DFT results

r2SCAN+rVV10 gives TlCl3 (Pnnm, orthorhombic) a cell volume per atom of 26.3 Å^3/atom.

DFT-PBE predicts that Ir6P (P4/mmm, tetragonal) has a cell volume per atom of 14.6 Å^3/atom.

r2SCAN+rVV10 predicts that AlB2-type ZrB2(20-21) surface has a γ_surf of 3.81 J m⁻².

DFT-r2SCAN gives CaYOF3 (R3m, rhombohedral) a formation energy per atom of -4.19 eV/atom.

Our DFT code (r2SCAN) gives 4H-SiC, doped with 10^19.3 cm⁻³ Al, grown at 1750 °C with anion share 1 a log₁₀(p/cm⁻³) of 18.54, a compensating charge density (log10 of the value in cm⁻³) of 13.13 and a supersaturation of the dopant of -0.747 eV.

DFT-r2SCAN gives ZrTa4C5 (I4/m) a volumetric mass density of 12.71 g/cm³, a formation energy ΔE_cp relative to the most competing phases of 8 meV atom⁻¹, an E_coh of 8.32 eV/atom and a DOS at E_F of 0.29 per eV per atom.

DFT-r2SCAN predicts that InOF (Fddd) has a shear modulus μ of 64 GPa and a Young's modulus (Y) of 170 GPa.

VASP (PBEsol with hybrid band edges) gives WSe2, doped with 10^17.4 cm⁻³ Nb, grown at 650 °C with anion share 0.3 (remark: an upper limit) a compensating charge density (log10 of the value in cm⁻³) of 12.

DFT-r2SCAN gives ScZrNi2Pb2(001) surface (P-4m2, tetragonal) a non-dissociative CH4 adsorption energy with the r2SCAN functional of -0.22 eV.

DFT-r2SCAN predicts that Mn4Fe5Ga2Ge3 (Cmmm) has a formation energy per atom of -0.11 eV/atom.

DFT-r2SCAN gives BaSnN2 (I-42d, tetragonal) a volumetric mass density of 6.36 g/cm³, a formation energy ΔE_cp relative to the most competing phases of 79 meV atom⁻¹ and an E_coh of 4.16 eV/atom.

DFT-r2SCAN gives YCoGe3 (I4mm) a formation energy per atom of -0.47 eV/atom.

r2SCAN+rVV10 predicts that AlTaO4 (I41md, tetragonal) has a shear modulus μ of 130 GPa and a Young's modulus (Y) of 330 GPa.

DFT-r2SCAN predicts that NdNiRuAsP (P4/nmm, tetragonal) has a formation energy per atom of -0.97 eV/atom.

r2SCAN+rVV10 predicts that RbMgP (P4/nmm, tetragonal) has a volumetric mass density of 2.97 g/cm³ and an E_coh of 2.86 eV/atom.

r2SCAN+rVV10 gives CsAu4InS4 (P-421c, tetragonal) a calculated lowest direct bandgap of 2.56 eV.

DFT-r2SCAN predicts that LiTiO(PO4) (Pnnm, orthorhombic) has a calculated energy gap of 2.41 eV.

DFT-r2SCAN gives SrLaCu4 (P6/mmm) a formation energy per atom of -0.11 eV/atom.

RPBE with the computational hydrogen electrode predicts that Pd3Au/Pd(111) under −2% strain has an oxygen reduction overvoltage of 0.540 V and an overpotential for the hydrogen evolution reaction of 0.24 V.

Our DFT code (r2SCAN) predicts that the neutral OV center in 3C-SiC with a back C atom under (+1.4, +1.4, −0.6)% strain has a 0–0 transition energy of 1.200 eV, a Huang-Rhys factor S of 1.16 and a z-axis Stark dipole moment of -0.796 D.

DFT-r2SCAN gives HfZrO2(0001) surface (P-6, hexagonal) a γ_surf of 2.17 J m⁻².

DFT-r2SCAN predicts that wurtzite BeSe (P63mc) has a volumetric mass density of 4.24 g/cm³, a formation energy ΔE_cp relative to the most competing phases of 7 meV atom⁻¹ and an E_coh of 4.09 eV/atom. Measurements on BeSe (F-43m) find a cohesive energy of 725 kJ/mol (heats of formation). Measurements on BeSe (sphalerite, F-43m) find a density of 4.315 g/cm³.

DFT-PBEsol predicts that TiNb4Sn2Si (I4/mcm, tetragonal) has a formation energy per atom of -0.46 eV/atom.

Our DFT code (LDA) gives the type-B CoSi2/Si interface with 1/3 ML B in plane 0 and a doping concentration of 2.05 × 10²⁰ cm⁻³ a work of separation (WoS) of 3.35 J m⁻², a depth of the Fermi energy within the bands of the slab itself of 0.00 eV, a log10 specific contact resistivity, n-type of -8.62 Ω cm² and a log10 of the p-type specific contact resistance of -9.01 Ω cm².